Simulation summary

dissociative electron capture by gaseous SnH2 to give SnH + H⁻ by r2SCAN-D4//ωB97X-D3(BJ) (remark: not checked against measurements) => thermodynamic threshold energy at 0 K 1.84 eV
dipolar dissociation (DD) channel e⁻ + ReO(OH) → O⁻ + [Re(OH)]⁺ + e⁻ (gas phase) by PBE0-D3(BJ)//ωB97X-D3(BJ) (remark: not checked against measurements) => thermodynamic threshold energy at 0 K 12.86 eV
process SnHCl2(g) + e⁻ → SnHCl(g) + Cl⁺(g) + 2e⁻ by PBE0-D3(BJ)//ωB97X-D3(BJ) (remark: not checked against measurements) => thermodynamic threshold energy at 0 K 15.50 eV
gas-phase dissociative electron attachment e⁻ + Ir(C5Me5)(C2H4) → Ir(C2H4)⁻ + C5Me5 by PBE0-D3(BJ)//ωB97X-D3(BJ) (remark: not checked against measurements; a ground state's spin is unsure) => thermodynamic threshold energy at 0 K 3.40 eV
Re⁺ + Cl⁻ ion-pair channel in gas-phase electron–ReCl collisions by CCSD(T)//ωB97X-D3(BJ) (remark: not checked against measurements; includes a large, rough spin-orbit shift; a ground state's spin is unsure) => thermodynamic threshold energy at 0 K 7.37 eV
dipolar dissociation (DD) channel e⁻ + HfCl2(NH2) → Cl⁻ + [HfCl(NH2)]⁺ + e⁻ (gas phase) by ωB97M-V//ωB97X-D3(BJ) (remark: not checked against measurements) => thermodynamic threshold energy at 0 K 8.55 eV
the gas-phase dissociative electron attachment e⁻ + SnH(OH)2 → SnH(OH) + OH⁻ by B2GP-PLYP-D3(BJ)//ωB97X-D3(BJ) (remark: not checked against measurements) => thermodynamic threshold energy at 0 K 0.59 eV
the gas-phase dissociative ionization e⁻ + AlMe3(thf) → AlMe3 + THF⁺ + 2 e⁻, thf: tetrahydrofuran by r2SCAN-D4//ωB97X-D3(BJ) (remark: not checked against measurements) => thermodynamic threshold energy at 0 K 9.89 eV
dipolar dissociation (DD) channel e⁻ + MoFCl3 → Cl⁻ + [MoFCl2]⁺ + e⁻ (gas phase) by CCSD(T)//ωB97X-D3(BJ) (remark: not checked against measurements) => thermodynamic threshold energy at 0 K 8.89 eV
gas-phase dissociative ionization e⁻ + GeH2Me → GeH2 + CH3⁺ + 2 e⁻ by r2SCAN-D4//ωB97X-D3(BJ) (remark: not checked against measurements) => thermodynamic threshold energy at 0 K 12.34 eV
gas-phase dissociative electron attachment e⁻ + IrMe(CO)2 → Ir(CO)2⁻ + CH3 by r2SCAN-D4//ωB97X-D3(BJ) (remark: not checked against measurements) => thermodynamic threshold energy at 0 K 0.12 eV
process InBr2I(g) + e⁻ → InBr2(g) + I⁺(g) + 2e⁻ by B2GP-PLYP-D3(BJ)//ωB97X-D3(BJ) (remark: not checked against measurements) => thermodynamic threshold energy at 0 K 12.87 eV
gas-phase dissociative ionization e⁻ + SiMe2(SH) → SiMe2 + SH⁺ + 2 e⁻ by r2SCAN-D4//ωB97X-D3(BJ) (remark: not checked against measurements) => thermodynamic threshold energy at 0 K 13.51 eV
gas-phase dissociative ionization e⁻ + BCl(OtBu) → BCl + OtBu⁺ (rearranged) + 2 e⁻ by ωB97M-V//ωB97X-D3(BJ) (remark: not checked against measurements) => thermodynamic threshold energy at 0 K 9.94 eV
the gas-phase ion-pair formation e⁻ + SnCl2(OEt) → SnCl(OEt)⁺ + Cl⁻ + e⁻ by r2SCAN-D4//ωB97X-D3(BJ) (remark: not checked against measurements) => thermodynamic threshold energy at 0 K 7.46 eV
gas-phase dissociative electron attachment e⁻ + SeH(NHMe) → SeH + NHMe⁻ by B2GP-PLYP-D3(BJ)//ωB97X-D3(BJ) (remark: not checked against measurements) => thermodynamic threshold energy at 0 K 1.79 eV
electron-impact ion-pair formation from gas-phase Mg(NH2)2 yielding Mg(NH2)⁺ and NH2⁻ by ωB97M-V//ωB97X-D3(BJ) (remark: not checked against measurements) => thermodynamic threshold energy at 0 K 9.99 eV
process BF(NH2)(g) + e⁻ → B(NH2)(g) + F⁺(g) + 2e⁻ by PBE0-D3(BJ)//ωB97X-D3(BJ) (remark: not checked against measurements) => thermodynamic threshold energy at 0 K 23.19 eV
gas-phase reaction e + TaF(OH) → OH⁺ + TaF + 2e by B2GP-PLYP-D3(BJ)//ωB97X-D3(BJ) (remark: not checked against measurements; a ground state's spin is unsure; spin-contaminated) => thermodynamic threshold energy at 0 K 18.50 eV
the gas-phase dissociative ionization e⁻ + HSO2 → SO2⁺ + H + 2 e⁻ by CCSD(T)//ωB97X-D3(BJ) (remark: not checked against measurements) => thermodynamic threshold energy at 0 K 12.99 eV
electron-attachment-induced OH loss from gas-phase AcOH giving CH3CO⁻, parent molecule: acetic acid by PBE0-D3(BJ)//ωB97X-D3(BJ) (remark: not checked against measurements) => thermodynamic threshold energy at 0 K 4.35 eV
gas-phase ion-pair formation e⁻ + VMe4 → VMe3⁺ (rearranged) + CH3⁻ + e⁻ by CCSD(T)//ωB97X-D3(BJ) (remark: not checked against measurements; some of this molecule's thresholds have a large triples correction) => thermodynamic threshold energy at 0 K 8.99 eV
gas-phase dissociative ionization e⁻ + Si(CH2tBu)Cl3 → Si(CH2tBu)Cl2 + Cl⁺ + 2 e⁻ by PBE0-D3(BJ)//ωB97X-D3(BJ) (remark: not checked against measurements) => thermodynamic threshold energy at 0 K 17.59 eV
the gas-phase dissociative electron attachment e⁻ + SiH2(OtBu) → SiH2 + OtBu⁻ by CCSD(T)//ωB97X-D3(BJ) (remark: not checked against measurements) => thermodynamic threshold energy at 0 K 1.91 eV
the gas-phase dissociative ionization e⁻ + SeMe(NHMe) → SeMe⁺ + NHMe + 2 e⁻ by r2SCAN-D4//ωB97X-D3(BJ) (remark: not checked against measurements) => thermodynamic threshold energy at 0 K 10.84 eV
gas-phase dissociative ionization e⁻ + SnCl3(OtBu) → SnCl2(OtBu)⁺ + Cl + 2 e⁻ by ωB97M-V//ωB97X-D3(BJ) (remark: not checked against measurements) => thermodynamic threshold energy at 0 K 11.63 eV
gas-phase ion-pair formation e⁻ + BCl(OMe) → BCl⁻ + OCH3⁺ (rearranged) + e⁻ by CCSD(T)//ωB97X-D3(BJ) (remark: not checked against measurements) => thermodynamic threshold energy at 0 K 11.29 eV
the gas-phase ion-pair formation e⁻ + SiHCl → SiH⁺ + Cl⁻ + e⁻ by ωB97M-V//ωB97X-D3(BJ) (remark: not checked against measurements) => thermodynamic threshold energy at 0 K 8.65 eV
the gas-phase dissociative ionization e⁻ + Ti(MeCp)Br3 → Ti(MeCp)Br2⁺ + Br + 2 e⁻ by B2GP-PLYP-D3(BJ)//ωB97X-D3(BJ) (remark: not checked against measurements) => thermodynamic threshold energy at 0 K 10.54 eV
dipolar dissociation (DD) channel e⁻ + BOCl2 → Cl⁻ + [BOCl]⁺ + e⁻ (gas phase) by CCSD(T)//ωB97X-D3(BJ) (remark: not checked against measurements) => thermodynamic threshold energy at 0 K 9.94 eV
gas-phase dissociative electron attachment e⁻ + MoMeCl → MoCl + CH3⁻ by B2GP-PLYP-D3(BJ)//ωB97X-D3(BJ) (remark: not checked against measurements) => thermodynamic threshold energy at 0 K 2.37 eV
dipolar dissociation (DD) channel e⁻ + Si(SiH3)F → F⁻ + [Si(SiH3)]⁺ + e⁻ (gas phase) by B2GP-PLYP-D3(BJ)//ωB97X-D3(BJ) (remark: not checked against measurements) => thermodynamic threshold energy at 0 K 10.17 eV